First-principles data

* Al(C₂H₅)I* → AlI* + C₂H₅* on Al-terminated Al₃Ta(110): optB88-vdW//rev-vdW-DF2 (remark: the same calculation in rev-vdW-DF2 missed its lab check; the saddle has no imaginary mode on a rigid slab) energy barrier for the surface reaction from the adsorbed initial state 0.80 eV
* the reaction Rh(acac)(cod)* → Rh(CH3C(O)CHC(CH2)O)(cod)* + H* on Rh(111) precovered with 10.2 Si per nm², 1.57 nm² cell, acac: acetylacetonate, cod: 1,5-cyclooctadiene: r2SCAN+rVV10//rev-vdW-DF2 (remark: the same calculation in rev-vdW-DF2 missed its lab check on clean surfaces' barriers; a bond is so stretched that an adsorbate may be little more than its pieces; an adsorbed state may be short-lived; the barrier may be far too high, as the path may not begin at the reactant's lowest pose; only an estimate, as no saddle converged; the slab's lower magnetic state isn't used) energy barrier for the surface reaction from the adsorbed initial state 1.25 eV
* the reaction AlClI* → AlI* + Cl* on Al/Ni-terminated NiAl(110): RPBE//rev-vdW-DF2 energy barrier for the surface reaction from the adsorbed initial state 0.54 eV
* surface reaction SiH₃F_ads → SiH₂F_ads + H_ads on single-crystal Mo(111): r2SCAN+rVV10//rev-vdW-DF2 (remark: the same calculation in rev-vdW-DF2 missed its lab check; it probably has a faster way to split) energy barrier for the surface reaction from the adsorbed initial state 0.03 eV, transition-state energy referenced to the vapour-phase reactant -1.70 eV
* dissociation of adsorbed HF into adsorbed F and H on the Ni-terminated δ-Ni₂Si(100) surface (lattice parameters b < a < c): r2SCAN+rVV10//rev-vdW-DF2 (remark: the same calculation in rev-vdW-DF2 missed its lab check) energy barrier for the surface reaction from the adsorbed initial state 0.53 eV, transition-state energy referenced to the vapour-phase reactant 0.13 eV
* splitting of chemisorbed CO₂ into adsorbed CO and an oxygen adatom on Si-terminated NbSi₂(10-12): optB88-vdW//rev-vdW-DF2 (remark: the same calculation in rev-vdW-DF2 missed its lab check; the surface itself rearranges) energy barrier for the surface reaction from the adsorbed initial state 0.20 eV
* the reaction CNH2* → CNH* + H* on Si-terminated NiSi2(111): optB88-vdW//rev-vdW-DF2 (remark: the same calculation in rev-vdW-DF2 missed its lab check) energy barrier for the surface reaction from the adsorbed initial state 0.89 eV
* CCHCC* → CHC* + C2* on Ir(211): RPBE//rev-vdW-DF2 energy barrier for the surface reaction from the adsorbed initial state 0.93 eV